DFT (PBEsol) gives Nb (Fd-3m) an electron MFP at 300 K of 3.963 nm.
r2SCAN meta-GGA predicts that orthorhombic CaCuAg (Imma, orthorhombic) has an electron MFP at 300 K of 8.371 nm.
r2SCAN meta-GGA predicts that tetragonal Sc<sub>3</sub>Ir<sub>2</sub>In (P4/mmm, tetragonal) (remark: doubtful) has an electron MFP at 300 K of 13.97 nm.
r2SCAN meta-GGA gives cubic Sr<sub>3</sub>InO (Pm-3m, cubic) an electron MFP at 300 K of 3.810 nm.
r2SCAN meta-GGA predicts that monoclinic AgTe<sub>2</sub>S (Cm, monoclinic) has an electron MFP at 300 K of 1.732 nm.
r2SCAN meta-GGA predicts that ZrTiB4 (P6/mmm) (1 + 1 superlattice) has an electron MFP at 300 K of 42.07 nm.
r2SCAN meta-GGA predicts that AlB2-type HfB<sub>2</sub> has an electron MFP at 300 K of 45.80 nm.
r2SCAN meta-GGA gives cubic CaYAgIn (F-43m, cubic) an electron MFP at 300 K of 5.299 nm.
r2SCAN meta-GGA gives MoPdZn2 (P4/mmm) (remark: doubtful) an electron MFP at 300 K of 6.653 nm.
r2SCAN meta-GGA predicts that cubic VMo (Pm-3m, cubic) (m/n superlattice, m = 1, n = 1) has an electron MFP at 300 K of 11.35 nm.
r2SCAN meta-GGA predicts that cubic CaCdAl<sub>4</sub> (F-43m, cubic) has an electron MFP at 300 K of 5.518 nm.
r2SCAN meta-GGA gives hexagonal BaPdAs (P-6m2, hexagonal) an electron MFP at 300 K of 5.723 nm.